{"formula": "rhombohedral CaIrLa2O6", "sg": "R-3, rhombohedral", "case": "constrained to the CaLa2CoO6 lattice", "xc": "DFT-PBEsol", "DOS near E_F (about ±0.2 eV) [states/eV per atom]": 0.480, "spin polarization ratio near the Fermi energy [%]": -79.86, "G_H [GPa]": 23.27, "Hill Young's modulus E_H [GPa]": 67.17, "C11 [GPa]": 291.2, "C12 [GPa]": 196.7}